Simulation summary

* gas-phase silylation reaction NbBr$_{5}$ + Si$_{2}$Cl$_{6}$ → Nb(SiCl$_{3}$)Br$_{4}$ + SiBrCl$_{3}$: ωB97X-D3(BJ) r(Nb–Br) of the reacting bond in the first reactant 2.45 Å, MBO of the reacting Nb–Br bond in reactant 1 1.16, net charge on the Nb atom in reactant 1 by Hirshfeld partitioning 0.61 e, second-reactant Si-Si bond length for the bond that reacts 2.31 Å, order of the reacting silicon-silicon bond in the second reactant from Mayer analysis 0.90, Hirshfeld charge of the reacting Si atom in the second reactant 0.24 e